Computed values

With r2SCAN, we obtain for Pd5AlP (P4/mmm) a minimum over directions of the phonon-limited resistivity ρ at 300 K (r2SCAN, with SOC correction if any) of 11.12 uOhm cm.
Calculations on olivine-type Ca2SiSe4 with r2SCAN yield a crystal density of 3.54 g/cc, an energy relative to competing phases of 1 meV/atom and an E_coh of 4.26 eV atom⁻¹.
With r2SCAN, we obtain for Fe5GaAl2 (P4/mmm) a V/N of 12.6 A^3/atom.
With r2SCAN, we obtain for VRu4Ga3 (I4/mmm) a B_0 of 243 GPa.
With r2SCAN, we obtain for LaCuGaGe (Cmcm) a magnetization M of 0.00 μ_B/atom.
Calculations on HfZrTi10 (P-6m2) with r2SCAN yield an elastic shear modulus of 50 GPa and an elastic modulus (E) of 130 GPa.
Calculations on FeCo2B (Pnma) with phonons alone in PBEsol, with the spins held in order, at 300 K yield a phonon-limited electron MFP at 300 K of 7.5 nm and a phonon-limited electrical resistivity at 300 K of 29.70 uOhm cm.
Calculations on La4ThSb5 (I4/m) with r2SCAN yield a V/N of 34.6 A^3/atom.